DFT results

- Zn₂Au₉Fe (space group P4/mmm): DFT (r2SCAN) near-Fermi-level density of states (DOS, window half-width ≈ 0.4 eV) 0.429 states/eV per atom, spin polarisation near the Fermi level -24.61 %, maximum atom-resolved spin moment 3.231 μB
- C3H6N10Te3 (space group P1), at 2 GPa: TASK near-Fermi-level density of states (DOS, window half-width ≈ 0.4 eV) 0.127 states/eV per atom